DFT results

When AgSeO₃ (P2₁/m, monoclinic) is calculated with HSE03, the density of states N(E) averaged over approximately E<sub>F</sub> ± 0.2 eV is 0.461 states/eV per atom.
We ran mBJ on N substituting for O (site 2 of 6) in TaNbO5 (C2) (10% N) and found that its total magnetization of the cell is 1 μ_B and its maximum atom-resolved spin moment is 0.594 μ_B.
We ran DFT-HSE06 on a (100)-cut slab of MgBiS<sub>2</sub>Br (around 13 Å in thickness, indices relative to the ordered structure's axes) and found that its calculated VBM–CBM gap is 2.0 eV.
When Te<sub>S</sub> in monoclinic Li<sub>2</sub>BaSiSSe<sub>3</sub> (Cm) (site fraction 1/8) is calculated with DFT-HSE06, the calculated maximum bandgap in the neighbourhood of the Fermi energy is 2.881 eV and the calculated energy separation between the highest filled and lowest empty states is 2.881 eV.